Within LAK on r²SCAN geometries, heavily doped InSb (F-43m) with 1.56% substitution of In by Cd ([Cd] = 2.3×10²⁰ cm⁻³) (neutral dopants in a periodic supercell, lattice constants fixed at the undoped r2SCAN+rVV10 values, without SOC) (remark: the same calculation in HSE06 missed its lab check) is found to have a calculated host band gap change from the same number of free holes alone (jellium countercharge, no dopant atoms) of -0.001 eV, an optical bandgap increase of the undoped host with as many holes in a homogeneous neutralizing background of 0.268 eV, a conductivity effective mass of the undoped host with an equal hole concentration in jellium of 0.371 m₀ and a ħω_p (unscreened, undoped host with jellium background, equal hole density) of 0.915 eV.
Within TASK on r²SCAN geometries, heavily doped CdTe (F-43m) with 3.12% substitution of Cd by Al ([Al] = 4.5×10²⁰ cm⁻³) (neutral dopants in a periodic supercell, lattice constants fixed at the undoped r2SCAN+rVV10 values, without SOC) (remark: the same calculation in HSE06 missed its lab check) is found to have a calculated host band gap change from the same number of free electrons alone (jellium countercharge, no dopant atoms) of -0.032 eV.
Within TASK on r²SCAN geometries, InSb (F-43m) with Mg on 3.12% of the In sites (4.5×10²⁰ cm⁻³) (periodic array of neutral dopants, at the undoped r2SCAN+rVV10 lattice, no spin-orbit coupling) (remark: the same calculation in HSE06 missed its lab check) is found to have a calculated host band gap change from the same number of free holes alone (jellium countercharge, no dopant atoms) of 0.003 eV, an optical bandgap increase of the undoped host with as many holes in a homogeneous neutralizing background of 0.410 eV, a conductivity effective mass of the undoped host with an equal hole concentration in jellium of 0.364 m₀ and a ħω_p (unscreened, undoped host with jellium background, equal hole density) of 1.31 eV.
Within r2SCAN, ZnO (P63mc) with H on 1.39% of the O sites (5.9×10²⁰ cm⁻³) (periodic array of neutral dopants, at the undoped r2SCAN lattice, no spin-orbit coupling) (remark: the same calculation in HSE06 missed its lab check) is found to have a calculated host band gap change from the same number of free electrons alone (jellium countercharge, no dopant atoms) of -0.012 eV, an optical bandgap increase of the undoped host with as many excess electrons in a homogeneous neutralizing background of 0.947 eV, a conductivity effective mass of the undoped host with an equal electron concentration in jellium of 0.395 m₀ and an unscreened plasma energy Ep of the undoped host with an equal conduction-electron density on a uniform positive background of 1.43 eV.
wurtzite CdS (P63mc) with In on 2.78% of the Cd sites (5.5×10²⁰ cm⁻³) (periodic array of neutral dopants, at the undoped r2SCAN+rVV10 lattice, no spin-orbit coupling) was studied in TASK on r²SCAN geometries (remark: the same calculation in HSE06 missed its lab check), where its calculated host band gap change from the same number of free electrons alone (jellium countercharge, no dopant atoms) equals -0.049 eV, its optical bandgap increase of the undoped host with as many excess electrons in a homogeneous neutralizing background equals 0.926 eV, its conductivity effective mass of the undoped host with an equal electron concentration in jellium equals 0.394 m₀ and its unscreened plasma energy Ep of the undoped host with an equal conduction-electron density on a uniform positive background equals 1.39 eV.
Within HSE06 on r²SCAN geometries, S-doped cubic BN (F-43m) with 6.25% of the N sites substituted (5.3×10²¹ cm⁻³) (neutral dopants in a periodic supercell, undoped r2SCAN lattice parameters, without SOC) (remark: this method missed its lab check) is found to have a calculated host band gap change from the same number of free electrons alone (jellium countercharge, no dopant atoms) of -0.188 eV, a conductivity effective mass of the undoped host with an equal electron concentration in jellium of 0.452 m₀ and an unscreened plasma energy Ep of the undoped host with an equal conduction-electron density on a uniform positive background of 4.03 eV.
2H-WS2 (space group P63/mmc) doped with 2.3×10²¹ cm⁻³ iodine occupying 6.25% of the sulfur sites (periodically doped bulk layered solid, neutral dopants, cell held at the pristine r2SCAN+rVV10 size and shape, no spin-orbit interaction) was studied in TASK on r²SCAN+rVV10 geometries (remark: the same calculation in HSE06 missed its lab check), where its calculated host band gap change from the same number of free electrons alone (jellium countercharge, no dopant atoms) equals -0.017 eV.
Within r2SCAN, Zn-doped GaAlAs2 (P-4m2, 1.4×10²¹ cm⁻³, 12.5% of Al sites substituted) (ordered alloy phase, periodic dopants in the neutral charge state, undoped r2SCAN lattice vectors, spin-orbit effects omitted) (remark: the same calculation in HSE06 missed its lab check) is found to have a calculated host band gap change from the same number of free holes alone (jellium countercharge, no dopant atoms) of 0.026 eV, an optical bandgap increase of the undoped host with as many holes in a homogeneous neutralizing background of 0.409 eV, a conductivity effective mass of the undoped host with an equal hole concentration in jellium of 0.514 m₀ and a ħω_p (unscreened, undoped host with jellium background, equal hole density) of 1.92 eV.
Within LAK on r²SCAN geometries, Si3Ge:Tl (P-4m2, [Tl] = 3.8×10²⁰ cm⁻³, 3.12% of Ge sites) (ordered alloy phase, periodic dopants in the neutral charge state, undoped r2SCAN lattice vectors, spin-orbit effects omitted) (remark: the same calculation in HSE06 missed its lab check) is found to have a calculated host band gap change from the same number of free holes alone (jellium countercharge, no dopant atoms) of 0.007 eV, a conductivity effective mass of the undoped host with an equal hole concentration in jellium of 0.340 m₀ and a ħω_p (unscreened, undoped host with jellium background, equal hole density) of 1.24 eV.
Ga-doped wurtzite CdSe (P6₃mc) with 6.25% of the Cd sites replaced by Ga (1.1×10²¹ cm⁻³) (neutral dopants in a periodic supercell, lattice constants fixed at the undoped r2SCAN+rVV10 values, without SOC) was studied in HSE06 on r²SCAN geometries (remark: this method missed its lab check), where its calculated host band gap change from the same number of free electrons alone (jellium countercharge, no dopant atoms) equals -0.128 eV, its optical bandgap increase of the undoped host with as many excess electrons in a homogeneous neutralizing background equals 1.534 eV, its conductivity effective mass of the undoped host with an equal electron concentration in jellium equals 0.433 m₀ and its unscreened plasma energy Ep of the undoped host with an equal conduction-electron density on a uniform positive background equals 1.87 eV.
Within r2SCAN, the P6₃mc phase of ZnO with 1.39% of its zinc atoms replaced by titanium (5.9×10²⁰ cm⁻³) (neutral dopants in a periodic supercell, undoped r2SCAN lattice parameters, without SOC) (remark: the same calculation in HSE06 missed its lab check) is found to have a calculated host band gap change from the same number of free electrons alone (jellium countercharge, no dopant atoms) of -0.025 eV, an optical bandgap increase of the undoped host with as many excess electrons in a homogeneous neutralizing background of 1.335 eV, a conductivity effective mass of the undoped host with an equal electron concentration in jellium of 0.469 m₀ and an unscreened plasma energy Ep of the undoped host with an equal conduction-electron density on a uniform positive background of 1.86 eV.
Within TASK on r²SCAN geometries, ZnTe (F-43m) with a substitutional lithium concentration of 1.1×10²¹ cm⁻³ (6.25% of the zinc sublattice) (neutral dopants in a periodic supercell, lattice constants fixed at the undoped r2SCAN+rVV10 values, without SOC) (remark: the same calculation in HSE06 missed its lab check) is found to have a calculated host band gap change from the same number of free holes alone (jellium countercharge, no dopant atoms) of 0.024 eV, an optical bandgap increase of the undoped host with as many holes in a homogeneous neutralizing background of 0.474 eV, a conductivity effective mass of the undoped host with an equal hole concentration in jellium of 0.542 m₀ and a ħω_p (unscreened, undoped host with jellium background, equal hole density) of 1.68 eV.
heavily doped CdTe (F-43m) with 3.12% substitution of Te by Sb ([Sb] = 4.5×10²⁰ cm⁻³) (neutral dopants in a periodic supercell, lattice constants fixed at the undoped r2SCAN+rVV10 values, without SOC) was studied in r2SCAN (remark: the same calculation in HSE06 missed its lab check), where its calculated host band gap change from the same number of free holes alone (jellium countercharge, no dopant atoms) equals 0.014 eV, its optical bandgap increase of the undoped host with as many holes in a homogeneous neutralizing background equals 0.261 eV, its conductivity effective mass of the undoped host with an equal hole concentration in jellium equals 0.617 m₀ and its ħω_p (unscreened, undoped host with jellium background, equal hole density) equals 1.00 eV.